amorphous MoO3 with 4.1 OH/nm² (native-oxide model for Mo) after O-H* + MoOF4 → O-MoOF3* + HF, reaction MoOF3* + H2 → MoHOF2* + HF, 1.46 nm² slab cell, gas phase at 10 Pa | transition-state theory on r2SCAN+rVV10 (remark: not checked against measurements; from a constrained structure, not a true saddle; one patch of a glass that a learned potential made; the precursor's own reaction is doubtful; with estimated vibrations) | lg(r_net / s⁻¹) per site, competing pathways excluded, T = 150 °C: -12.3 | lg(r_net / s⁻¹) per site, competing pathways excluded, T = 250 °C: -9.2 | lg(r_net / s⁻¹) per site, competing pathways excluded, T = 350 °C: -7.1 | lg(r_net / s⁻¹) per site, competing pathways excluded, T = 450 °C: -5.5
bare TiSi2 (C54) (001), reaction Mo(PhEt)2 → C16H19Mo* + H* (by C-H scission; Mo(PhEt)2 = bis(ethylbenzene)molybdenum), 1.57 nm² slab cell, gas phase at 10 Pa | transition-state theory on optB88-vdW//r2SCAN+rVV10 (remark: r2SCAN+rVV10 missed its lab check on sticking probabilities; a higher saddle may lie on the way; crowded by its periodic images; the adsorbed molecule has a nearly broken bond; the slab has a lower form) | Arrhenius activation energy of the surface reaction starting from the adsorbed state at 250 °C: 0.28 eV | decadic logarithm of the rate coefficient in s⁻¹ for reaction out of the adsorbed state at 250 °C: 12.0